compound & space group & method & result \\
\hline
orthorhombic In$_{3}$Ir & Pnma, #62 & r²SCAN & per-axis rms displacement of Ir atoms from equilibrium at 298 K 0.075 Å; per-axis rms displacement of In atoms from equilibrium at 298 K 0.095 Å \\
CaMg2N2 & P-3m1 & r²SCAN & per-axis rms displacement of Ca atoms from equilibrium at 298 K 0.080 Å; per-axis rms displacement of Mg atoms from equilibrium at 298 K 0.072 Å; per-axis rms displacement of N atoms from equilibrium at 298 K 0.073 Å \\
monoclinic RbC$_{4}$N$_{5}$ & P2$_{1}$/c, #14 & r²SCAN & per-axis rms displacement of Rb atoms from equilibrium at 298 K 0.182 Å; per-axis rms displacement of C atoms from equilibrium at 298 K 0.180 Å; per-axis rms displacement of N atoms from equilibrium at 298 K 0.208 Å \\
orthorhombic Rh$_{5}$Ti$_{3}$ & Pbam, #55 & r²SCAN & per-axis rms displacement of Ti atoms from equilibrium at 298 K 0.072 Å; per-axis rms displacement of Rh atoms from equilibrium at 298 K 0.070 Å \\
monoclinic Sc$_{4}$N$_{2}$Se$_{3}$ & C2/m, #12 & r²SCAN & per-axis rms displacement of Sc atoms from equilibrium at 298 K 0.077 Å; per-axis rms displacement of N atoms from equilibrium at 298 K 0.078 Å; per-axis rms displacement of Se atoms from equilibrium at 298 K 0.091 Å \\
triclinic NaSi$_{3}$BO$_{8}$ & P$\bar{1}$, #2 & r²SCAN & per-axis rms displacement of Na atoms from equilibrium at 298 K 0.140 Å; per-axis rms displacement of Si atoms from equilibrium at 298 K 0.068 Å; per-axis rms displacement of B atoms from equilibrium at 298 K 0.075 Å; per-axis rms displacement of O atoms from equilibrium at 298 K 0.094 Å \\
tetragonal Pt$_{4}$Zr$_{3}$Sb$_{4}$ & I$\bar{4}$2m, #121 & r²SCAN & per-axis rms displacement of Zr atoms from equilibrium at 298 K 0.065 Å; per-axis rms displacement of Pt atoms from equilibrium at 298 K 0.070 Å; per-axis rms displacement of Sb atoms from equilibrium at 298 K 0.072 Å \\
triclinic Fe(C$_{4}$H$_{4}$N$_{8}$)(SCN)$_{2}$·2H$_{2}$O & P$\bar{1}$, #2 & r2SCAN+rVV10 & per-axis rms displacement of Fe atoms from equilibrium at 298 K 0.108 Å; per-axis rms displacement of C atoms from equilibrium at 298 K 0.131 Å; per-axis rms displacement of O atoms from equilibrium at 298 K 0.137 Å; per-axis rms displacement of N atoms from equilibrium at 298 K 0.126 Å; per-axis rms displacement of H atoms from equilibrium at 298 K 0.191 Å; per-axis rms displacement of S atoms from equilibrium at 298 K 0.154 Å \\